According to DFT-r2SCAN, Y2Pd4GaSn3 (C222) has a lattice parameter a of 6.156 Å, a lattice constant b of 6.191 Å and a unit-cell parameter c of 10.89 Å.
At the DFT-r2SCAN level, a neutral Ba vacancy (site 2 of 2) in Ba3Fe2SnO9 (P4/mmm) (30-atom cell) shows a DOS within ~0.4 eV of EF of 0.275 states/eV per atom, a degree of spin polarisation around EF of -21.55 % and a max. atomic spin moment ms of 3.180 Bohr magnetons.
At the DFT-r2SCAN level, PtCuO2 (R-3m) shows a cell volume per atom of 11.0 Å³ per atom.
At the BLYP level, Zr2GaS4 (P2/m) shows a DOS within ~0.4 eV of EF of 0.330 states/eV per atom.
According to HISS+SOC, Pt8Ag3PdGe4 (Cm) has a theoretical bandgap of 0.00 eV.
At the DFT-PBEsol level, Fe5Si3 (P63/mcm) shows a max. atomic spin moment ms of 1.695 Bohr magnetons. When it is measured, the ordered moment is 1.05 μB (D8_8 (Mn5Si3 type), for Fe, 0 K, 4d site).
According to DFT-PBEsol, Ag2AlBO4 (I-4) has a theoretical min. direct gap of 1.097 eV.
At the DFT-r2SCAN level, a (11-20) slab of FrZnBi (P-6m2) (11.7 Å thin film) shows an average nearest-neighbor distance of 3.054 Å, a film thickness (nucleus to nucleus) of 10.08 Å and a shortest interatomic distance of 2.576 Å.
At the DFT-PBEsol level, the (100) surface of Hg4ZnS5 (I-4m2) (8.1 Å film) shows an ionization potential of 5.53 eV.
At the DFT-r2SCAN level, neutral antisite palladium on the germanium sublattice (PdGe) (next to 4 Ni, 4 Pd and 1 Rh) in RhPdNi2Ge2 (P4mm) (24 atoms per supercell, pure elements as reference) shows a formation energy E_f of 2.93 eV.
According to HSE06+D3(BJ), a scandium-for-vanadium substitution (Sc_V) in 1T-vanadium diselenide (1 in every 9 substituted) (remark: doubtful: it includes the strain energy of another functional's geometry) has a ΔE_sub of -1.96 eV.
At the DFT-PBEsol level, ordered Ga1.5Al0.5Se0.5Te2.5 (Cm) shows a cell volume per atom of 29.9 Å³ per atom.
According to DFT-HSE06, a (110) slab of RuPtNi2 (P4/mmm) (5.6 Å thin film) (remark: doubtful: it includes the strain energy of another functional's geometry) has a surface energy per unit area of 2.54 J/m2.
According to r²SCAN+rVV10, the (0001) surface of Ba2NiF6 (P-3m1) (9.0 Å film) has a max. atomic spin moment ms of 1.731 Bohr magnetons.
At the PET-OMat-S (machine-learned potential) level, a (110) slab of CaPdBi (F-43m) (7.1 Å thin film) shows a surface energy per unit area of 0.63 J/m2.
At the DFT-HSE06 level, a (11-20) slab of V3Ru3Ga2 (R3m) (10.5 Å thin film) shows a theoretical bandgap of 0.00 eV.
At the DFT-PBEsol level, zinc blende gallium nitride (F-43m) shows a lattice parameter a of 4.498 Å. Measurements on it find a = 4.5 Å (zincblende, 298 K).
At the DFT-HSE06 level, Nb2Mo3 (R-3m) shows a DOS within ~0.4 eV of EF of 0.459 states/eV per atom.
At the DFT-HSE06 level, Cd3Zn4Te7 (R3m) (remark: doubtful: it includes the strain energy of another functional's geometry) shows an E_form of -0.59 eV/atom.
At the DFT-r2SCAN level, WPt2 (Cmcm) shows a lattice parameter a of 8.317 Å, a lattice constant b of 4.834 Å, a unit-cell parameter c of 4.539 Å, a ρ of 20.89 g/cm^3, an average nearest-neighbor distance of 2.734 Å and a shortest interatomic distance of 2.733 Å.
At the DFT-PBEsol level, a (11-20) slab of CaHgI2 (R-3m) (19.7 Å thin film) shows a surface energy per unit area of 0.21 J/m2.
According to BEEF-vdW, LiYCu2P2 (P-3m1) (remark: doubtful: it includes the strain energy of another functional's geometry) has an E_form of -0.80 eV/atom.
At the RS-DDH level, a neutral Se vacancy in CsCrSe2 (R-3m) (52-atom cell) (remark: doubtful) shows a theoretical largest energy gap near the Fermi level of 0.498 eV.
According to HSEsol, a 2D sheet of C3N2H4I (C2/m) (2-layer-thick film) has a theoretical min. direct gap of 3.702 eV.
At the r²SCAN-L level, a zinc-for-manganese substitution (ZnMn) in MnFe2Al (Fm-3m) (1 in every 8 substituted) (remark: not the ground state) shows a DOS within ~0.4 eV of EF of 1.159 states/eV per atom, a degree of spin polarisation around EF of -24.63 %, a net magnetic moment of the simulation cell (spin only) of 49.12 Bohr magnetons and a max. atomic spin moment ms of 2.356 Bohr magnetons.
At the PET-MAD-S 1.6 (machine-learned potential) level, Sc5CuZn4 (P4/mmm) shows a wavenumber of the lowest-lying optical phonon at the Brillouin zone centre (negative if imaginary) of 59.89 cm-1.
At the DFT-PBEsol level, an antimony-for-sulfur substitution (SbS) in Cu3AsS4 (P-43m) (1 in every 16 substituted) shows a DOS within ~0.4 eV of EF of 0.411 states/eV per atom.
According to mBEEF, AgP3O8 (C2/m) (remark: doubtful: it includes the strain energy of another functional's geometry) has an E_form of -2.04 eV/atom.
At the PET-OMat-S (machine-learned potential) level, PbCdSTe (R3m) (remark: without LO-TO splitting) shows a highest optical phonon frequency at Γ of 168 cm-1.
According to LAK, Pt3Al (Pm-3m) has a DOS within ~0.4 eV of EF of 0.566 states/eV per atom.
At the DFT-r2SCAN level, a (100) slab of VPd2NiGe2 (P2_1/m) (6.2 Å thin film) shows an average nearest-neighbor distance of 2.507 Å, a film thickness (nucleus to nucleus) of 4.085 Å and a shortest interatomic distance of 2.404 Å.
At the MACE-MPA-0 (machine-learned potential) level, a phosphorus-for-oxygen substitution (PO) (site 1 of 4) in CaGa4O7 (C2/c) (1 in every 14 substituted) shows a ΔE_sub of 5.19 eV.